LDA (VWN) predicts that lutetium tantalate (P2_1, no. 4) has a CBM effective mass of 1.82 mₑ.
DFT-LDA gives Pb2SnTiO6 (Pmm2, no. 25) a CBM effective mass of 0.64 mₑ.
RPBE gives Sb2Ti2O7 (Fd-3m) a CBM effective mass of 0.74 mₑ.
DFT-LDA predicts that ordered Ga0.5Al0.5As0.75Sb0.25 (Pm, no. 6) has a CBM effective mass of 0.08 mₑ.
GGA-PBE gives BiSbS3 (C2, no. 5) (+3.6% biaxial strain in the (100) plane) a CBM effective mass of 0.42 mₑ.
GLLB-SC predicts that Sn3GeO4 (Cm) (remark: doubtful: the cell's symmetry or starting geometry may have kept it from a lower structure) has a CBM effective mass of 0.35 mₑ.
GLLB-SC predicts that 6H-silicon carbide (P6_3mc, no. 186) (remark: doubtful: the k-points may have missed a band edge, or a crossing of bands) has a CBM effective mass of 0.60 mₑ. Experiment gives it an electron mass of 0.69 m_e (6H).
r²SCAN gives strontia (P4/nmm, no. 129) a CBM effective mass of 0.40 mₑ. In experiments on SrO (Fm-3m), the electron mass is 0.77 m_e (polaron, Hall mobility).
r²SCAN predicts that ordered Mg0.5Cd0.25Zn0.25Se (P4mm, no. 99) (remark: doubtful) has a CBM effective mass of 0.27 mₑ.
GGA-PBE predicts that zircon-type lutetium orthovanadate (+1.5% uniaxial strain along [001]) has a CBM effective mass of 1.17 mₑ.
GGA-PBE gives Al3B3N5P (P3m1, no. 156) a CBM effective mass of 0.51 mₑ.
BLYP+D3(BJ) gives ordered SnS1.5Se0.5 (Cm, no. 8) (+1.2% biaxial strain in the (100) plane) (remark: doubtful) a CBM effective mass of 0.34 mₑ.